Computed values

Calculations on the reaction O-H* + O-Zr(NEt2)3* → (O)2Zr(NEt2)2* + HNEt2 (later ligand exchange; following O-H* + Zr(NEt2)4 → O-Zr(NEt2)3* + HNEt2; the grafted Zr is bonded to one O of the surface) on amorphous SiO2 with 4.1 OH per nm² (1.45 nm² cell) with RPBE//r2SCAN+rVV10 (remark: r2SCAN+rVV10 missed its lab check on barriers; may be largely strain; one patch of a glass that a learned potential made) yield an activation barrier of 0.17 eV, a reverse barrier (from the adsorbed products) of 0.52 eV and an overall barrier (largest rise from any state to a later one, desorption included) of 0.17 eV.

Calculations on the etch step (*Ge)(*GeH)2Ge• + Br2(g) → (*Ge)(*GeH)2GeBr + Br(g) (the dangling bond taking Br from Br2) on (110) surface of germanium with every outermost atom terminated by a single hydrogen atom (1.36 nm² cell) with r2SCAN+rVV10 (remark: this method missed its lab check on barriers; no saddle was found; semilocal DFT tends to lower or remove radicals' barriers; the barrier from the intact adsorbed state is unknown) yield an activation barrier (from the start of the path) of 0.00 eV and an overall barrier (largest rise from any state to a later one, desorption included) of 0.66 eV.

With HSE06-D3(BJ)//r2SCAN+rVV10, we obtain for the etch step (*N)2(*NH)SiH + HCl(g) → (*N)(*NH)SiHCl + *NH (HCl breaking the Si-N back bond (to *N)) on β-Si3N4(0001) with surface Si-H and NH densities of 6.0 and 6.0 nm⁻² (1.50 nm² cell) (remark: r2SCAN+rVV10 missed its lab check on barriers) an activation barrier (from the adsorbed state) of 1.24 eV, a transition-state energy (relative to the separated reactants) of 0.88 eV and a reverse barrier of 0.10 eV.

With r2SCAN+rVV10, we obtain for the etch step Br2(g) → Br (on a further Si) + Br (on a further Si), with the surface's Si-Si parted, and Si-H formed (the first reaction of Br2 near the Ge-Si back bond of (*Si)GeBr3) on (111) surface of silicon with every outermost atom terminated by a single hydrogen atom (1.15 nm² cell) (remark: this method missed its lab check on barriers; another bond may react more easily) an activation barrier (from the adsorbed state) of 0.80 eV, a transition-state energy (relative to the separated reactants) of 0.42 eV, a reverse barrier of 0.47 eV and an overall barrier (largest rise from any state to a later one) of 0.80 eV.

With rev-vdW-DF2//r2SCAN+rVV10, we obtain for the reaction O-H* + WF6 → O-WF5* + HF (first ligand exchange) on hydroxylated bixbyite In2O3(111), with 3.4 bridging OH per nm² (1.78 nm² cell) (remark: r2SCAN+rVV10 missed its lab check on barriers; other bonds change too) an activation barrier (from the adsorbed state) of 0.60 eV, a transition-state energy (relative to the separated reactants) of -0.98 eV, a reverse barrier (from the adsorbed products) of 0.69 eV and an overall barrier (largest rise from any state to a later one, desorption included) of 0.91 eV.

With r2SCAN+rVV10, we obtain for the etch step (*Ge)(*Si)(*SiH)GeH + H2O(g) → (*Ge)(*Si)GeH(OH) + *SiH2 (H2O breaking the Ge-Si dimer bond) on H/Si0.5Ge0.5(100)-(2×1) at a coverage of one H on each dimer atom (at the Ge that starts bonded to H at 1.54, Si at 2.40, Si at 2.46 and Ge at 2.44 Å, whose 2.46 Å bond breaks, 1.22 nm² cell) (remark: this method missed its lab check on barriers; one random arrangement of the alloy) an activation barrier (from the adsorbed state) of 1.52 eV, a transition-state energy (relative to the separated reactants) of 1.26 eV, a reverse barrier of 1.34 eV and an overall barrier (largest rise from any state to a later one) of 1.52 eV.

Calculations on the etch step *Ga + *OH + HCl(g) → *Ga-Cl + H2O(g) (HCl turning OH into H2O) on GaAs(110) with OH singly bound to each top Ga and H singly bound to each top As (1.35 nm² cell) with ωB97M-V//r2SCAN+rVV10 (remark: not checked against measurements; a higher saddle may lie on the way; the saddle covers only a later part of the step; the surface is metastable, as it has a lower form) yield an activation barrier (from the start of the path) of 0.01 eV, a transition-state energy (relative to the separated reactants) of -0.71 eV and an overall barrier (largest rise from any state to a later one, desorption included) of 0.40 eV.

Calculations on the reaction O-H* + Ga(iPr)3 → O-Ga(iPr)2* + C3H8 (first ligand exchange) on hydroxylated beta-Ga2O3 (010) surface with 5.8 terminal and 5.8 bridging OH groups per square nanometre (1.37 nm² cell) with r2SCAN+rVV10 (remark: this method missed its lab check on barriers) yield an activation barrier (from the adsorbed state) of 0.90 eV, a transition-state energy (relative to the separated reactants) of -0.55 eV, a reverse barrier (from the adsorbed products) of 1.87 eV and an overall barrier (largest rise from any state to a later one, desorption included) of 0.90 eV.